Calculated properties

When the ligand transfer F* + HI → I* + HF, which hands I to a top Ga atom (originally bonded to 5 F) on (01-12) GaF3 at the fivefold site (2.01 nm^2 surface supercell) is calculated with r2SCAN+rVV10 (remark: the product has a lower form), the bond length of the newly formed I–Ga bond in the product state is 2.49 Å.